First-principles data

NaLiS2 (space group P3m1), neutral S-on-Li antisite (site 2 of 4), 48-atom cell, from the pure elements by PBE → formation enthalpy 3.71 eV
beta-Sn$_{3}$N$_{4}$ (space group #176), neutral V$_{Sn}$ defect, 28-atom supercell by PBE → average outward displacement of the defect's nearest neighbors 0.120 Å, maximum host-atom displacement 0.627 Å